{"compound": "BaSn2S2", "space_group": "P-3m1", "system": "(10-12) surface", "method": "r²SCAN+rVV10", "surface energy per unit area [J/m2]": 0.5}
{"compound": "(101) α-Na3SbS4 surface", "method": "r²SCAN", "surface energy per unit area [J/m2]": 0.2}
{"compound": "(01-13) Th4Sr2H13 surface", "space_group": "#156", "method": "r²SCAN", "surface energy per unit area [J/m2]": 0.9}
{"compound": "(122) AlRhMn6 surface", "space_group": "#38", "method": "r²SCAN", "surface energy per unit area [J/m2]": 1.7}
{"compound": "Y4Co5Ru", "space_group": "C2", "system": "(021) surface", "method": "r²SCAN", "surface energy per unit area [J/m2]": 1.4}
{"compound": "ScTiFeCo3GaAl", "space_group": "R3m", "system": "(01-15) surface", "method": "r²SCAN", "surface energy per unit area [J/m2]": 2.2}
{"compound": "(11-23) Au2CaSrAs2 surface", "space_group": "#189", "method": "r²SCAN+rVV10", "surface energy per unit area [J/m2]": 0.9}
{"compound": "Li3BaCuTe3", "space_group": "Pmm2", "system": "(012) surface", "method": "r²SCAN+rVV10", "surface energy per unit area [J/m2]": 0.4}
{"compound": "(10-17) RuFe3Y2 surface", "space_group": "#166", "method": "r²SCAN", "surface energy per unit area [J/m2]": 1.7}
{"compound": "(100) D03 AlFe3 surface", "method": "r²SCAN", "surface energy per unit area [J/m2]": 2.2}
{"compound": "KCuTe", "space_group": "P63/mmc", "system": "(11-20) surface", "method": "r²SCAN", "surface energy per unit area [J/m2]": 0.4}
{"compound": "(001) GaInV6 surface", "space_group": "#123", "method": "r²SCAN", "remark": "may be polar", "surface energy per unit area [J/m2]": 2.1}